[ωB97M-V//ωB97X-D3(BJ)] gas-phase dissociative ionization e⁻ + Ti(NMe2)(OH) → Ti(OH)⁺ + NMe2 + 2 e⁻ (remark: not checked against measurements; unsure, as CCSD(T) disagrees): 0 K thermochemical limit for the reaction = 9.88 eV
[r2SCAN+rVV10] amorphous Si3N4 surface with 4.3 NH2 nm⁻² and 4.3 NH nm⁻², reaction N-[C3H7Cl2Si]* + MoCl5 → N-MoCl4* + [C3H7Cl2Si]Cl at a full inhibitor layer of trichloro(propyl)silane (bound by Si(nPr)Cl3 + H* → SiC3H7Cl2* + HCl; 2.6 per nm²), less one molecule per cell,, 1.16 nm² periodic slab model (remark: not checked against measurements; from a constrained structure, not a true saddle; its edge-sharing tetrahedra may be unusually reactive; one patch of a glass that a learned potential made; the slab has a lower form): TS energy relative to separated reactants = 1.85 eV, ΔE‡ (from the adsorbed state) = 2.60 eV